First-principles data

| formula | symmetry | system | method | remark | result |
|---|---|---|---|---|---|
| BaZn2Al | R3m | - | PBEsol | without LO-TO splitting | maximum zone-center phonon frequency (no LO-TO splitting) 256 1/cm |
| In3Ga3Al2As8 | R3m | neutral As vacancy (site 4 of 8), 64-atom cell, from the pure elements | LDA | doubtful: it includes the strain energy of another functional's geometry | defect formation enthalpy ΔH_f 2.3 eV |
| 2H-TaS₂ | P6₃/mmc | Hf atom occupying a Ta lattice site, 12.5% Hf doping | r2SCAN+D3(BJ) | doubtful: the cells may differ in a second way, such as a distortion that only some of them made, so their differences needn't come from the stated change | density of states within about 0.4 eV of the Fermi energy 0.514 states/eV per atom |
| FeSi-type PtAl | - | - | OFR2 | - | density of states within about 0.4 eV of the Fermi energy 0.241 states/eV per atom |